Computed values

Calculations on tetragonal W5Ti3 [P-4m2] with PBEsol yield an isotropic shear modulus μ (Hill approximation) of 85.03 GPa, a Young's modulus (Voigt–Reuss–Hill average) of 227.6 GPa, a stiffness matrix element C11 of 418.9 GPa, a stiffness matrix element C12 of 160.1 GPa, a stiffness matrix element C13 of 143.1 GPa and a stiffness matrix element C33 of 385.9 GPa.
Calculations on orthorhombic La2PdCuZn4 [Amm2] with PET-MAD-S 1.6 (machine-learned potential) yield an isotropic shear modulus μ (Hill approximation) of 21.22 GPa, a Young's modulus (Voigt–Reuss–Hill average) of 57.91 GPa, a Poisson's ratio (Voigt–Reuss–Hill average) of 0.365, a longitudinal wave velocity of the polycrystalline aggregate of 3.626 km s⁻¹, a transverse sound velocity v_t of the polycrystalline aggregate of 1.674 km s⁻¹ and a Debye temperature from elastic wave velocities of 208.8 K.
Calculations on triclinic AgCuCdGeSeS3 [P1] with PET-OMAD-S+D3(BJ) (machine-learned potential) yield an isotropic shear modulus μ (Hill approximation) of 18.66 GPa, a Young's modulus (Voigt–Reuss–Hill average) of 51.50 GPa, a highest Γ-point phonon frequency of the simulation cell of 373.8 cm-1, a mixing energy relative to AgCuCdGeSe4 and AgCuCdGeS4 in the I-4 structure of 1.330 meV atom⁻¹, a Poisson's ratio (Voigt–Reuss–Hill average) of 0.380 and a longitudinal wave velocity of the polycrystalline aggregate of 4.263 km s⁻¹.
Calculations on cubic MgYAuCu [F-43m] with PET-OMat-S (machine-learned potential) yield an isotropic shear modulus μ (Hill approximation) of 9.86 GPa, a Young's modulus (Voigt–Reuss–Hill average) of 28.37 GPa, a stiffness matrix element C11 of 94.62 GPa, a stiffness matrix element C12 of 66.88 GPa, a stiffness matrix element C44 of 7.83 GPa and a Poisson's ratio (Voigt–Reuss–Hill average) of 0.438.
With SevenNet-0 (machine-learned potential), we obtain for tetragonal YPd5Sb [P4/mmm] an isotropic shear modulus μ (Hill approximation) of 26.76 GPa, a Young's modulus (Voigt–Reuss–Hill average) of 75.15 GPa, a stiffness matrix element C11 of 149.6 GPa, a stiffness matrix element C12 of 116.0 GPa, a stiffness matrix element C13 of 121.0 GPa and a stiffness matrix element C33 of 163.3 GPa.
With PET-MAD-S 1.6 (machine-learned potential), we obtain for orthorhombic ZrAuLi2 [Pmm2] (remark: doubtful: it relaxed to a cell whose proportions differ from the given one's by over 8%) an isotropic shear modulus μ (Hill approximation) of 23.59 GPa, a Young's modulus (Voigt–Reuss–Hill average) of 60.19 GPa, a Poisson's ratio (Voigt–Reuss–Hill average) of 0.276, a longitudinal wave velocity of the polycrystalline aggregate of 3.339 km s⁻¹, a transverse sound velocity v_t of the polycrystalline aggregate of 1.858 km s⁻¹ and a Debye temperature from elastic wave velocities of 233.5 K.
Calculations on BeCu2SiS4 [I-42m] with PBEsol yield an isotropic shear modulus μ (Hill approximation) of 43.04 GPa, a Young's modulus (Voigt–Reuss–Hill average) of 112.4 GPa, a stiffness matrix element C11 of 132.2 GPa, a stiffness matrix element C12 of 76.82 GPa and a stiffness matrix element C13 of 78.40 GPa.
With SevenNet-0 (machine-learned potential), we obtain for rhombohedral ZrV2C2 [R-3m] an isotropic shear modulus μ (Hill approximation) of 89.56 GPa, a Young's modulus (Voigt–Reuss–Hill average) of 231.8 GPa, a stiffness matrix element C11 of 299.4 GPa, a stiffness matrix element C12 of 112.4 GPa, a stiffness matrix element C13 of 139.7 GPa and a stiffness matrix element C33 of 311.7 GPa.
Calculations on tetragonal ordered GaP0.2As0.8 [I-4m2] with PET-MAD-S 1.6 (machine-learned potential) yield an isotropic shear modulus μ (Hill approximation) of 41.90 GPa, a Young's modulus (Voigt–Reuss–Hill average) of 103.5 GPa, a stiffness matrix element C11 of 128.6 GPa, a stiffness matrix element C12 of 21.09 GPa, a stiffness matrix element C13 of 46.08 GPa and a stiffness matrix element C33 of 103.5 GPa.
Calculations on tetragonal MgTeO4 [I-4] with SevenNet-0 (machine-learned potential) yield an isotropic shear modulus μ (Hill approximation) of 7.09 GPa, a Young's modulus (Voigt–Reuss–Hill average) of 16.95 GPa, a stiffness matrix element C11 of 25.43 GPa, a stiffness matrix element C12 of -2.98 GPa, a stiffness matrix element C13 of 6.08 GPa and a stiffness matrix element C33 of 14.48 GPa.
Calculations on trigonal ScAgS2 [P3m1] with SevenNet-0 (machine-learned potential) yield an isotropic shear modulus μ (Hill approximation) of 16.45 GPa, a Young's modulus (Voigt–Reuss–Hill average) of 45.35 GPa, a stiffness matrix element C11 of 89.35 GPa, a stiffness matrix element C12 of 44.49 GPa, a stiffness matrix element C13 of 49.36 GPa and a stiffness matrix element C33 of 94.69 GPa.
Calculations on CdMg2Zn2S2Te3 [Cm] with PET-OMAD-S+D3(BJ) (machine-learned potential) yield an isotropic shear modulus μ (Hill approximation) of 17.23 GPa, a Young's modulus (Voigt–Reuss–Hill average) of 46.56 GPa, a highest Γ-point phonon frequency of the simulation cell of 364.8 cm-1, a mixing energy relative to CdZn4S2Te3 and CdMg4S2Te3 in the Cm structure of 26.10 meV atom⁻¹, a Poisson's ratio (Voigt–Reuss–Hill average) of 0.351 and a longitudinal wave velocity of the polycrystalline aggregate of 3.991 km s⁻¹.
Calculations on monoclinic SnSi2Ge4C [Pm] with PET-MAD-S 1.6 (machine-learned potential) yield an isotropic shear modulus μ (Hill approximation) of 48.57 GPa, a Young's modulus (Voigt–Reuss–Hill average) of 120.8 GPa, a highest Γ-point phonon frequency of the simulation cell of 620.2 cm-1, a mixing energy relative to SnSi6C and SnGe6C in the Pm structure of 28.42 meV atom⁻¹, a Poisson's ratio (Voigt–Reuss–Hill average) of 0.244 and an empirical Vickers hardness estimate of 7.334 GPa.
With PET-OMat-S+D3(BJ) (machine-learned potential), we obtain for In5GaSe6 [Cm] an isotropic shear modulus μ (Hill approximation) of 14.20 GPa, a Young's modulus (Voigt–Reuss–Hill average) of 35.97 GPa, a highest Γ-point phonon frequency of the simulation cell of 248.2 cm-1, a mixing energy relative to GaSe and InSe in the C2/m structure of 4.226 meV atom⁻¹ and a Poisson's ratio (Voigt–Reuss–Hill average) of 0.266.
With PET-OMat-S (machine-learned potential), we obtain for rhombohedral Ga2SbSe [R-3m] an isotropic shear modulus μ (Hill approximation) of 15.85 GPa, a Young's modulus (Voigt–Reuss–Hill average) of 43.25 GPa, a stiffness matrix element C11 of 74.45 GPa, a stiffness matrix element C12 of 49.37 GPa, a stiffness matrix element C13 of 38.46 GPa and a stiffness matrix element C33 of 77.23 GPa.
With PET-OMAD-S (machine-learned potential), we obtain for orthorhombic Sc2ZnSb [Amm2] an isotropic shear modulus μ (Hill approximation) of 39.29 GPa, a Young's modulus (Voigt–Reuss–Hill average) of 100.5 GPa, a Poisson's ratio (Voigt–Reuss–Hill average) of 0.278, a longitudinal wave velocity of the polycrystalline aggregate of 4.816 km s⁻¹, a transverse sound velocity v_t of the polycrystalline aggregate of 2.670 km s⁻¹ and a Debye temperature from elastic wave velocities of 321.6 K.
Calculations on LaBiO2S [P3m1] with PBEsol yield an isotropic shear modulus μ (Hill approximation) of 44.59 GPa, a Young's modulus (Voigt–Reuss–Hill average) of 117.5 GPa, a stiffness matrix element C11 of 160.7 GPa, a stiffness matrix element C12 of 82.16 GPa and a stiffness matrix element C13 of 80.54 GPa.
Calculations on orthorhombic ordered ZnS0.4Se0.4Te0.2 [Imm2] with PBEsol yield an isotropic shear modulus μ (Hill approximation) of 29.37 GPa, a Young's modulus (Voigt–Reuss–Hill average) of 76.76 GPa, a Poisson's ratio (Voigt–Reuss–Hill average) of 0.307, a longitudinal wave velocity of the polycrystalline aggregate of 4.549 km s⁻¹ and a transverse sound velocity v_t of the polycrystalline aggregate of 2.402 km s⁻¹.
Calculations on tetragonal Li2CuBiS4 [I-42m] with HSE06 yield an isotropic shear modulus μ (Hill approximation) of 18.34 GPa, a Young's modulus (Voigt–Reuss–Hill average) of 47.88 GPa, a stiffness matrix element C11 of 58.38 GPa, a stiffness matrix element C12 of 40.66 GPa, a stiffness matrix element C13 of 30.40 GPa and a stiffness matrix element C33 of 52.61 GPa.
Calculations on BaSrFe2O6 [Fm-3m] with PET-OMat-S (machine-learned potential) yield an isotropic shear modulus μ (Hill approximation) of 80.55 GPa, a Young's modulus (Voigt–Reuss–Hill average) of 197.4 GPa, a highest Γ-point phonon frequency of the simulation cell of 465.4 cm-1, a mixing energy relative to BaFeO3 and SrFeO3 in the Pm-3m structure of 10.09 meV atom⁻¹, a Poisson's ratio (Voigt–Reuss–Hill average) of 0.225 and a longitudinal wave velocity of the polycrystalline aggregate of 6.288 km s⁻¹.
Calculations on half-Heusler LiAlSn [F-43m] with PBEsol yield an isotropic shear modulus μ (Hill approximation) of 32.99 GPa, a Young's modulus (Voigt–Reuss–Hill average) of 80.42 GPa, a stiffness matrix element C11 of 81.03 GPa, a stiffness matrix element C12 of 31.05 GPa, a stiffness matrix element C44 of 39.72 GPa and a Poisson's ratio (Voigt–Reuss–Hill average) of 0.219.
With PET-OMat-S (machine-learned potential), we obtain for rhombohedral AgYTe2 [R3m] an isotropic shear modulus μ (Hill approximation) of 4.31 GPa, a Young's modulus (Voigt–Reuss–Hill average) of 11.50 GPa, a stiffness matrix element C11 of 39.89 GPa, a stiffness matrix element C12 of 23.66 GPa, a stiffness matrix element C13 of 3.40 GPa and a stiffness matrix element C33 of 7.31 GPa.
With MACE-MPA-0 (machine-learned potential), we obtain for SnCd2ZnO4 [Imma] an isotropic shear modulus μ (Hill approximation) of 16.80 GPa, a Young's modulus (Voigt–Reuss–Hill average) of 47.16 GPa, a Poisson's ratio (Voigt–Reuss–Hill average) of 0.404, a longitudinal wave velocity of the polycrystalline aggregate of 3.843 km s⁻¹, a transverse sound velocity v_t of the polycrystalline aggregate of 1.542 km s⁻¹ and a Debye temperature from elastic wave velocities of 216.3 K.
With PET-OMAD-S (machine-learned potential), we obtain for hexagonal close-packed Ca an isotropic shear modulus μ (Hill approximation) of 7.95 GPa, a Young's modulus (Voigt–Reuss–Hill average) of 20.78 GPa, a stiffness matrix element C11 of 28.63 GPa, a stiffness matrix element C12 of 16.17 GPa, a stiffness matrix element C13 of 8.46 GPa and a stiffness matrix element C33 of 37.51 GPa. Measurements on Ca (Fm-3m) find a Young's modulus of 19.5 GPa. Measurements on Ca (α (A1), Fm-3m) find a shear modulus of 7.9 GPa (298 K).